Ti3W5 (Im-3m)
functional: DFT-LDA
average volume per atom: 15 Å³/atom

SrLa2CSn (P4/mmm)
functional: r²SCAN
a: 5.210 angstrom
cell length c: 5.344 angstrom
ρ: 5.680 g/cm³
⟨d<sub>NN</sub>⟩: 2.834 angstrom
avg. distance from Sr to its 2 NNs: 2.672 angstrom

Ca<sub>2</sub>Cd<sub>2</sub>AsS<sub>2</sub>Cl (Imm2)
functional: GGA-PBEsol
remark: doubtful
hole effective mass m<sub>h</sub>* harmonically averaged over directions: 0.392 m₀

CaCuPN (P4/nmm)
functional: HSE03
electronic DOS in a window of about ±0.2 eV centered on the Fermi energy: 0.171 states/eV per atom

Hf<sub>5</sub>Zn (P-62m)
functional: PET-MAD-S 1.6 (machine-learned potential)
remark: without LO-TO splitting
highest-frequency Γ mode without LO–TO splitting: 148 cm^-1

Ir2Pt (Immm)
functional: SG4
average volume per atom: 14 Å³/atom

CaRh<sub>3</sub>SnGe (P-6m2)
functional: PET-OMat-S (machine-learned potential)
heat of formation: -0.6 eV per atom

Pb3Ge5 (Amm2), +1.5% biaxial strain in the (010) plane
functional: SCAN
calculated bandgap energy: 0.0 eV

AgCu<sub>2</sub> (P6<sub>3</sub>/mmc)
functional: PBEsol+D3(BJ)
electronic DOS in a window of about ±0.2 eV centered on the Fermi energy: 0.281 states/eV per atom

Li<sub>2</sub>InAlSe<sub>3</sub>S (Cm)
functional: r²SCAN
heat of formation: -1.2 eV per atom

Au<sub>2</sub>ZnSiS<sub>4</sub> (I-42m)
functional: HSE
calculated minimum direct band gap: 1.456 eV
hole effective mass m<sub>h</sub>* harmonically averaged over directions: 0.422 m₀

LiBrF<sub>4</sub> (I-4)
functional: GGA-PBEsol
average volume per atom: 16 Å³/atom

Na3In2GaO6 (C2/m)
functional: SevenNet-l3i5 (machine-learned potential)
heat of formation: -1.6 eV per atom

HfTiWN<sub>3</sub> (I4mm)
functional: DFT-LDA
remark: doubtful
electronic DOS in a window of about ±0.2 eV centered on the Fermi energy: 0.321 states/eV per atom

ordered In<sub>0.5</sub>Al<sub>0.5</sub>N (Pmc2<sub>1</sub>), (010)-plane biaxial strain: -0.8%
functional: HSE03
calculated minimum direct band gap: 2.329 eV
measured: In0.5Al0.5N (alloy, wurtzite, P63mc): optical gap = 2.56 eV (film, sputtered on sapphire, degenerate n-type 10^20-10^21 cm-3, Burstein-Moss shifted)

MgHgTeSe (Cm)
functional: r²SCAN
highest zone-center phonon frequency of the computed cell: 278.5 cm^-1
energy of mixing ΔE<sub>mix</sub> (reference states: MgHgSe<sub>2</sub> and MgHgTe<sub>2</sub>, both in space group Cm): -8.997 meV/atom